With HSEsol, we obtain for Ti2ReS3Se3 (space group Cm) (on the lattice of Hf2ReS3Se3) a calculated band gap Eg of 0.00 eV.

Calculations on Sc6WO12 (space group R-3) with r²SCAN yield a calculated band gap Eg of 3.58 eV.

With HSE, we obtain for Ca2FePbO6 (space group I4/m) (remark: not the ground state) a calculated band gap Eg of 0.00 eV.

Calculations on Ti3Pd5 (space group P4/mmm) (+1.2% uniaxial strain along [100]) with GGA-PBEsol yield a calculated band gap Eg of 0.00 eV.

With GW (G₀W₀@HSE06), we obtain for Ba2AgLiTe2F2 (space group P-4m2) a calculated band gap Eg of 3.52 eV.

With r²SCAN, we obtain for In3GaTe2S2 (space group F222) (at 6 GPa) a calculated band gap Eg of 0.00 eV.

Calculations on SrCuSe2 (space group Cmcm) (-1.2% biaxial strain in the (001) plane) with r²SCAN yield a calculated band gap Eg of 0.00 eV.

Calculations on CoNi4Al5 (space group P3m1) (-2.4% biaxial strain in the (0001) plane) with HSE yield a calculated band gap Eg of 0.00 eV.

With HSE12+SOC, we obtain for La8P4Se2S (space group C2/m) (-1.6% uniaxial strain along [010]) a calculated band gap Eg of 0.00 eV.

Calculations on V4CrCN4 (space group I4mm) with r²SCAN (remark: doubtful) yield a calculated band gap Eg of 0.00 eV.

Calculations on PtMoSe3Te (space group Pm) with rev-vdW-DF2 yield a calculated band gap Eg of 0.00 eV.

With HSE, we obtain for Zr2Ti4FeAs2 (space group Amm2) a calculated band gap Eg of 0.00 eV.

With GGA-PBEsol, we obtain for Y3Ni2MnAl3 (space group P-62m) a calculated band gap Eg of 0.00 eV.

Calculations on C4H6 (space group C2/m) with HSE06+D3(BJ) yield a calculated band gap Eg of 6.06 eV.

Calculations on Ti4CoAu8Al3 (space group P4/mmm) (at 8 GPa) with PBEsol+DMFT yield a calculated band gap Eg of 0.00 eV.

With LC-ωPBE, we obtain for KHF2 (space group C2/m) (on the lattice of TlHF2) a calculated band gap Eg of 13.72 eV.